Relaxed structures from a DFT study of Fe on Si's site at the 90° Shockley partial in Si (Fd-3m)

They can include metastable forms and reference structures, such as a clean host or a free molecule. Learned potentials proposed many of the starting structures, and made any amorphous part.

The defect in the dipole's cell (FeSi575, charge +2, net moment 2 μB), relaxed in r2SCAN:
576
Lattice="18.8433 -18.9121 -0.0004 21.0148 18.9121 -0.0003 0 0 15.3992" pbc="T T T"
Si 16.45 -12.986 0.043
Si 23.08 -12.991 0.047
Si 18.667 -12.202 0.039
Si 25.256 -12.154 0.04
Si 11.933 -9.838 0.028
Si 7.476 -6.658 0.049
Si 9.705 -5.789 0.045
Si 30.755 3.416 0.044
Si 30.732 5.819 0.031
Si 32.958 6.68 0.041
Si 26.262 9.045 0
Si 28.497 9.856 0.029
Si 15.158 12.178 0.033
Si 21.755 12.208 0.037
Si 17.337 13.002 0.038
Si 23.972 12.992 0.046
Si 21.003 -16.153 0.1
Si 16.551 -15.349 0.083
Si 9.695 -3.374 0.067
Si 5.067 -2.752 0.107
Si 31.772 -2.839 0.074
Si 35.349 2.762 0.092
Si 8.646 2.894 0.13
Si 4.341 3.566 0.102
Si 17.23 15.358 0.088
Si 23.868 15.354 0.09
Si 19.412 16.161 0.096
Si 31.31 -0.537 0.245
Si 37.922 -0.394 0.185
Si 2.476 0.399 0.189
Si 35.655 0.402 0.238
Si 4.734 -0.397 0.258
Si 9.088 0.616 0.533
Si 11.36 0.626 1.423
Fe 29.37 -0.559 1.606
Si 15.749 -0.395 1.689
Si 22.444 -0.389 1.75
Si 24.722 0.381 1.692
Si 26.441 -3.57 1.844
Si 13.149 -3.473 1.823
Si 19.903 -3.539 1.829
Si 15.449 -2.741 1.819
Si 22.14 -2.737 1.822
Si 18.014 0.393 1.751
Si 18.293 2.744 1.814
Si 24.998 2.73 1.819
Si 11.776 2.909 1.782
Si 27.303 3.447 1.82
Si 20.53 3.544 1.825
Si 13.99 3.598 1.8
Si 14.052 5.938 1.843
Si 15.288 -9.838 1.926
Si 21.945 -9.841 1.921
Si 28.515 -9.794 1.869
Si 17.52 -9.056 1.917
Si 24.143 -9.033 1.913
Si 30.718 -6.767 1.863
Si 17.556 -6.69 1.876
Si 24.165 -6.685 1.879
Si 13.083 -5.854 1.877
Si 19.789 -5.901 1.869
Si 26.374 -5.915 1.865
Si 28.614 -2.76 1.916
Si 27.353 5.837 1.878
Si 20.638 5.906 1.866
Si 29.601 6.628 1.95
Si 16.259 6.705 1.863
Si 22.872 6.692 1.874
Si 9.684 6.801 1.862
Si 16.279 9.051 1.904
Si 22.904 9.058 1.916
Si 11.895 9.824 1.865
Si 25.136 9.838 1.927
Si 18.477 9.853 1.914
Si 17.687 -16.142 2.016
Si 19.89 -15.352 2.015
Si 13.081 -13.016 1.972
Si 19.78 -12.993 1.97
Si 15.31 -12.212 1.962
Si 21.982 -12.199 1.965
Si 10.814 -9.024 1.954
Si 10.826 -6.621 1.958
Si 32.895 -5.954 1.951
Si 6.32 -5.89 1.979
Si 32.821 -3.615 2.011
Si 6.244 -3.518 2.018
Si 34.965 -2.759 2.017
Si 8.466 -2.652 2.028
Si 31.937 2.67 2.006
Si 5.437 2.765 2.038
Si 34.17 3.521 2.004
Si 7.568 3.658 2.042
Si 7.504 5.99 1.971
Si 29.611 9.032 1.954
Si 18.437 12.211 1.957
Si 25.11 12.212 1.965
Si 20.639 12.999 1.966
Si 20.527 15.358 2.011
Si 22.729 16.147 2.021
Si 1.4 -0.404 2.105
Si 34.501 -0.429 2.142
Si 39.004 0.408 2.097
Si 5.803 0.417 2.207
Si 32.148 0.309 2.289
Si 8.084 -0.315 2.393
Si 12.376 -0.306 3.417
Si 27.979 0.183 3.416
Si 25.699 -0.416 3.643
Si 14.671 0.406 3.59
Si 18.813 -2.752 3.75
Si 12.025 -2.648 3.74
Si 19.094 -0.399 3.682
Si 21.355 0.403 3.682
Si 28.397 2.571 3.727
Si 15 2.751 3.717
Si 21.621 2.756 3.747
Si 17.223 3.537 3.74
Si 23.885 3.536 3.745
Si 10.774 3.758 3.732
Si 18.63 -9.844 3.847
Si 25.22 -9.828 3.843
Si 20.845 -9.055 3.84
Si 27.419 -9.053 3.799
Si 14.163 -9.05 3.847
Si 14.194 -6.668 3.807
Si 20.874 -6.695 3.802
Si 27.418 -6.734 3.79
Si 29.635 -6.057 3.788
Si 16.448 -5.902 3.796
Si 23.085 -5.896 3.797
Si 29.63 -3.751 3.781
Si 16.552 -3.537 3.75
Si 23.179 -3.542 3.761
Si 25.389 -2.754 3.751
Si 17.327 5.896 3.783
Si 23.981 5.901 3.794
Si 10.777 6.063 3.775
Si 12.996 6.746 3.77
Si 19.542 6.695 3.793
Si 26.235 6.662 3.802
Si 26.261 9.047 3.846
Si 12.995 9.069 3.791
Si 19.573 9.057 3.834
Si 15.193 9.846 3.828
Si 21.789 9.845 3.844
Si 21.001 -16.155 3.948
Si 16.545 -15.354 3.931
Si 16.445 -12.991 3.892
Si 23.077 -12.995 3.896
Si 18.663 -12.207 3.888
Si 25.253 -12.162 3.889
Si 11.925 -9.852 3.878
Si 7.476 -6.658 3.898
Si 9.705 -5.789 3.895
Si 9.696 -3.374 3.917
Si 35.341 2.757 3.938
Si 30.709 3.37 3.9
Si 30.709 5.789 3.887
Si 32.94 6.66 3.893
Si 28.496 9.855 3.878
Si 15.154 12.184 3.87
Si 21.755 12.209 3.885
Si 17.334 13.005 3.884
Si 23.972 12.992 3.894
Si 17.225 15.361 3.936
Si 23.868 15.354 3.937
Si 19.408 16.161 3.938
Si 31.755 -2.875 3.968
Si 5.067 -2.753 3.955
Si 37.895 -0.396 4.004
Si 2.475 0.398 4.035
Si 35.612 0.392 4.044
Si 8.648 2.894 3.98
Si 4.34 3.562 3.951
Si 4.734 -0.398 4.107
Si 31.237 -0.61 4.337
Si 9.091 0.616 4.383
Si 28.999 -0.633 5.312
Si 11.363 0.626 5.274
Si 15.749 -0.394 5.54
Si 22.398 -0.387 5.622
Si 18.013 0.393 5.602
Si 24.648 0.402 5.578
Si 11.777 2.909 5.632
Si 13.992 3.598 5.65
Si 28.518 -9.8 5.721
Si 30.734 -6.786 5.722
Si 17.553 -6.691 5.727
Si 24.154 -6.701 5.726
Si 13.082 -5.855 5.727
Si 19.784 -5.903 5.721
Si 26.359 -5.933 5.708
Si 26.417 -3.597 5.674
Si 13.148 -3.474 5.673
Si 19.892 -3.541 5.685
Si 28.63 -2.913 5.683
Si 15.448 -2.741 5.669
Si 22.124 -2.738 5.681
Si 18.292 2.744 5.664
Si 24.974 2.743 5.675
Si 20.529 3.545 5.674
Si 27.28 3.451 5.66
Si 27.344 5.841 5.72
Si 14.053 5.938 5.692
Si 20.637 5.907 5.715
Si 16.26 6.705 5.711
Si 22.87 6.692 5.722
Si 9.685 6.796 5.712
Si 16.279 9.053 5.749
Si 11.902 9.81 5.719
Si 13.085 -13.015 5.822
Si 19.777 -12.997 5.819
Si 15.312 -12.21 5.811
Si 21.978 -12.205 5.814
Si 15.288 -9.838 5.776
Si 21.939 -9.849 5.771
Si 17.519 -9.056 5.767
Si 10.812 -9.027 5.804
Si 24.136 -9.045 5.763
Si 10.825 -6.622 5.807
Si 32.913 -5.974 5.808
Si 6.32 -5.89 5.828
Si 7.505 5.988 5.821
Si 29.594 6.625 5.801
Si 29.608 9.031 5.803
Si 22.903 9.058 5.764
Si 25.134 9.84 5.774
Si 18.478 9.852 5.762
Si 18.437 12.21 5.803
Si 25.109 12.213 5.813
Si 20.638 12.999 5.814
Si 17.683 -16.145 5.862
Si 19.887 -15.356 5.863
Si 32.848 -3.642 5.872
Si 6.245 -3.518 5.867
Si 34.979 -2.755 5.873
Si 8.466 -2.652 5.877
Si 1.388 -0.405 5.944
Si 38.985 0.402 5.927
Si 31.949 2.664 5.855
Si 5.437 2.764 5.886
Si 34.172 3.525 5.853
Si 7.568 3.656 5.891
Si 20.526 15.359 5.857
Si 22.729 16.146 5.867
Si 34.59 -0.409 6.02
Si 5.804 0.417 6.054
Si 8.085 -0.316 6.241
Si 32.307 0.324 6.175
Si 12.379 -0.305 7.269
Si 28.025 0.311 7.297
Si 14.676 0.407 7.444
Si 19.079 -0.398 7.542
Si 25.739 -0.4 7.468
Si 27.419 -9.053 7.647
Si 27.42 -6.735 7.634
Si 29.64 -6.059 7.637
Si 16.447 -5.902 7.647
Si 23.092 -5.89 7.645
Si 29.647 -3.757 7.616
Si 16.548 -3.537 7.603
Si 23.196 -3.532 7.608
Si 18.807 -2.751 7.605
Si 25.416 -2.744 7.589
Si 12.026 -2.647 7.59
Si 21.33 0.408 7.551
Si 28.396 2.651 7.591
Si 15.001 2.754 7.57
Si 21.613 2.76 7.601
Si 17.225 3.537 7.593
Si 23.874 3.546 7.604
Si 10.773 3.755 7.582
Si 17.327 5.897 7.634
Si 23.975 5.909 7.647
Si 10.778 6.06 7.627
Si 12.998 6.741 7.623
Si 19.544 6.693 7.645
Si 13 9.061 7.647
Si 16.449 -12.987 7.741
Si 23.077 -12.996 7.745
Si 18.666 -12.204 7.737
Si 25.253 -12.163 7.739
Si 11.927 -9.848 7.727
Si 18.632 -9.841 7.697
Si 25.221 -9.829 7.692
Si 20.847 -9.051 7.69
Si 14.165 -9.048 7.696
Si 7.475 -6.657 7.748
Si 14.194 -6.666 7.657
Si 20.879 -6.69 7.651
Si 9.705 -5.789 7.744
Si 30.725 3.382 7.749
Si 30.716 5.797 7.736
Si 26.23 6.666 7.65
Si 32.945 6.666 7.741
Si 26.259 9.049 7.694
Si 19.573 9.056 7.684
Si 15.199 9.835 7.681
Si 21.79 9.843 7.695
Si 28.495 9.857 7.727
Si 15.167 12.17 7.725
Si 21.754 12.207 7.734
Si 17.342 13.001 7.736
Si 23.972 12.989 7.744
Si 21.001 -16.156 7.796
Si 16.552 -15.349 7.78
Si 9.696 -3.373 7.767
Si 31.774 -2.885 7.811
Si 5.067 -2.753 7.804
Si 35.352 2.761 7.788
Si 8.647 2.893 7.83
Si 4.34 3.562 7.8
Si 17.238 15.356 7.786
Si 23.868 15.353 7.786
Si 19.419 16.16 7.791
Si 37.934 -0.394 7.87
Si 2.472 0.397 7.875
Si 35.676 0.404 7.918
Si 4.731 -0.398 7.951
Si 31.323 -0.606 8.18
Si 9.089 0.615 8.233
Si 29.069 -0.619 9.125
Si 11.36 0.626 9.123
Si 15.753 -0.394 9.398
Si 24.678 0.405 9.417
Si 26.434 -3.587 9.517
Si 13.149 -3.472 9.524
Si 19.9 -3.538 9.533
Si 28.649 -2.896 9.51
Si 15.449 -2.74 9.523
Si 22.134 -2.735 9.527
Si 22.42 -0.385 9.466
Si 18.019 0.394 9.468
Si 18.293 2.745 9.518
Si 24.98 2.751 9.524
Si 11.776 2.909 9.483
Si 20.531 3.544 9.533
Si 27.277 3.489 9.521
Si 13.99 3.601 9.503
Si 14.05 5.943 9.549
Si 15.291 -9.834 9.626
Si 21.943 -9.844 9.62
Si 28.518 -9.8 9.57
Si 17.522 -9.053 9.617
Si 24.14 -9.039 9.611
Si 30.736 -6.788 9.572
Si 17.556 -6.688 9.577
Si 24.162 -6.694 9.573
Si 13.084 -5.853 9.578
Si 19.788 -5.9 9.571
Si 26.368 -5.925 9.552
Si 20.638 5.906 9.57
Si 27.342 5.865 9.576
Si 29.597 6.635 9.648
Si 16.26 6.703 9.563
Si 22.872 6.692 9.58
Si 9.684 6.796 9.562
Si 16.281 9.048 9.604
Si 22.903 9.058 9.618
Si 11.903 9.81 9.572
Si 18.479 9.85 9.614
Si 25.136 9.834 9.628
Si 17.692 -16.141 9.712
Si 19.893 -15.351 9.713
Si 13.09 -13.01 9.67
Si 19.782 -12.993 9.668
Si 15.316 -12.206 9.661
Si 21.982 -12.201 9.664
Si 10.814 -9.022 9.653
Si 10.827 -6.619 9.658
Si 32.918 -5.983 9.655
Si 6.319 -5.89 9.678
Si 32.862 -3.652 9.715
Si 6.242 -3.517 9.717
Si 34.99 -2.757 9.72
Si 8.464 -2.652 9.727
Si 31.961 2.665 9.704
Si 5.434 2.763 9.737
Si 34.181 3.53 9.701
Si 7.566 3.656 9.742
Si 7.504 5.988 9.671
Si 29.61 9.037 9.652
Si 18.441 12.207 9.656
Si 25.109 12.21 9.665
Si 20.642 12.997 9.665
Si 20.533 15.356 9.709
Si 22.734 16.146 9.719
Si 1.411 -0.404 9.798
Si 39.023 0.41 9.783
Si 34.623 -0.408 9.87
Si 5.797 0.415 9.904
Si 32.346 0.325 10.029
Si 8.08 -0.315 10.091
Si 12.374 -0.306 11.118
Si 28.065 0.328 11.103
Si 25.779 -0.393 11.307
Si 14.668 0.407 11.293
Si 25.431 -2.735 11.431
Si 12.023 -2.647 11.44
Si 19.111 -0.398 11.4
Si 21.38 0.401 11.417
Si 28.408 2.663 11.432
Si 14.999 2.751 11.419
Si 17.222 3.539 11.444
Si 10.772 3.758 11.433
Si 18.637 -9.836 11.547
Si 25.223 -9.825 11.542
Si 14.169 -9.044 11.546
Si 20.852 -9.047 11.539
Si 27.421 -9.047 11.496
Si 14.198 -6.663 11.507
Si 20.885 -6.685 11.5
Si 27.424 -6.728 11.481
Si 29.642 -6.042 11.484
Si 16.452 -5.899 11.497
Si 23.099 -5.884 11.492
Si 29.656 -3.739 11.459
Si 16.556 -3.534 11.453
Si 23.209 -3.525 11.454
Si 18.82 -2.749 11.456
Si 21.627 2.756 11.456
Si 23.89 3.534 11.464
Si 17.327 5.898 11.486
Si 23.982 5.9 11.503
Si 10.776 6.063 11.478
Si 19.543 6.695 11.496
Si 26.237 6.661 11.516
Si 12.993 6.753 11.48
Si 12.992 9.078 11.51
Si 19.574 9.057 11.536
Si 15.197 9.835 11.533
Si 21.79 9.845 11.547
Si 21.002 -16.154 11.649
Si 16.562 -15.343 11.63
Si 16.455 -12.982 11.591
Si 23.078 -12.994 11.596
Si 18.671 -12.199 11.587
Si 25.254 -12.16 11.589
Si 11.93 -9.842 11.576
Si 7.475 -6.656 11.598
Si 9.705 -5.788 11.594
Si 9.694 -3.373 11.616
Si 31.792 -2.89 11.649
Si 35.364 2.769 11.635
Si 30.734 3.398 11.59
Si 30.721 5.809 11.582
Si 32.952 6.673 11.59
Si 26.261 9.046 11.553
Si 28.496 9.858 11.577
Si 15.165 12.169 11.579
Si 21.755 12.209 11.587
Si 17.343 12.999 11.586
Si 23.972 12.99 11.596
Si 17.242 15.353 11.634
Si 23.868 15.354 11.639
Si 19.422 16.159 11.64
Si 5.067 -2.752 11.656
Si 37.962 -0.392 11.713
Si 2.473 0.398 11.737
Si 8.646 2.894 11.68
Si 4.34 3.564 11.651
Si 4.732 -0.397 11.808
Si 35.72 0.415 11.753
Si 31.354 -0.609 12.008
Si 9.086 0.616 12.082
Si 29.107 -0.589 12.937
Si 11.358 0.626 12.973
Si 15.748 -0.394 13.24
Si 28.651 -2.861 13.348
Si 22.491 -0.389 13.338
Si 18.013 0.394 13.306
Si 24.793 0.381 13.313
Si 11.775 2.908 13.332
Si 28.516 -9.79 13.422
Si 17.563 -6.684 13.427
Si 24.166 -6.689 13.422
Si 30.715 -6.739 13.445
Si 13.084 -5.853 13.427
Si 19.796 -5.896 13.421
Si 26.371 -5.915 13.398
Si 26.442 -3.577 13.363
Si 13.149 -3.473 13.373
Si 19.914 -3.534 13.385
Si 15.448 -2.74 13.369
Si 22.155 -2.733 13.381
Si 18.293 2.745 13.366
Si 25.006 2.734 13.385
Si 27.306 3.449 13.391
Si 20.531 3.545 13.379
Si 13.989 3.598 13.35
Si 27.356 5.84 13.438
Si 14.052 5.938 13.395
Si 20.638 5.907 13.418
Si 16.259 6.705 13.414
Si 22.872 6.692 13.428
Si 9.684 6.804 13.413
Si 11.891 9.845 13.434
Si 13.099 -12.998 13.519
Si 19.781 -12.993 13.52
Si 15.324 -12.198 13.51
Si 21.981 -12.199 13.514
Si 15.296 -9.828 13.475
Si 21.945 -9.842 13.47
Si 10.815 -9.022 13.503
Si 17.527 -9.049 13.467
Si 24.142 -9.035 13.461
Si 10.827 -6.619 13.507
Si 32.915 -5.979 13.508
Si 6.32 -5.89 13.529
Si 31.977 2.699 13.54
Si 34.197 3.546 13.547
Si 7.505 5.992 13.522
Si 29.602 6.636 13.499
Si 29.611 9.038 13.502
Si 16.279 9.052 13.457
Si 22.904 9.058 13.467
Si 25.136 9.838 13.479
Si 18.478 9.852 13.465
Si 18.439 12.209 13.508
Si 25.109 12.212 13.516
Si 20.64 13 13.517
Si 17.688 -16.142 13.566
Si 19.891 -15.352 13.566
Si 32.856 -3.652 13.565
Si 6.244 -3.517 13.569
Si 34.989 -2.76 13.564
Si 8.465 -2.651 13.578
Si 5.436 2.766 13.587
Si 7.568 3.66 13.592
Si 20.528 15.359 13.563
Si 22.731 16.148 13.572
Si 1.4 -0.403 13.658
Si 34.674 -0.405 13.69
Si 39.003 0.407 13.651
Si 5.802 0.418 13.756
Si 32.434 0.374 13.799
Si 8.082 -0.315 13.942
Si 12.375 -0.306 14.967
Si 28.38 0.225 15.072
Si 14.67 0.406 15.14
Si 19.097 -0.398 15.234
Si 25.948 -0.425 15.215
Si 21.358 0.403 15.238
Si 27.423 -9.033 15.347
Si 27.421 -6.708 15.335
Si 16.452 -5.899 15.345
Si 23.105 -5.883 15.344
Si 16.554 -3.535 15.3
Si 23.224 -3.525 15.309
Si 18.815 -2.75 15.3
Si 25.454 -2.739 15.294
Si 12.024 -2.648 15.289
Si 28.472 2.625 15.308
Si 15 2.75 15.268
Si 21.624 2.756 15.299
Si 17.223 3.538 15.291
Si 23.889 3.536 15.305
Si 10.772 3.757 15.282
Si 17.327 5.897 15.335
Si 23.982 5.901 15.347
Si 10.777 6.063 15.326
Si 12.995 6.746 15.322
Si 19.542 6.695 15.345
Si 12.995 9.069 15.346
Si 18.636 -9.838 15.397
Si 25.225 -9.817 15.392
Si 14.17 -9.042 15.396
Si 20.852 -9.047 15.39
Si 14.198 -6.662 15.357
Si 20.889 -6.685 15.351
Si 29.615 -5.957 15.36
Si 29.606 -3.614 15.359
Si 26.237 6.66 15.36
Si 19.573 9.057 15.386
Si 15.194 9.841 15.385
Si 21.79 9.845 15.395
